Computed values

Crystal  Space group  Method  Isotropic aggregate V_S [km/s]  θ_D^el [K]
ordered Cs0.25K0.75Cl  Pm-3m, No. 221  DFT (PBEsol)  1.892  194.0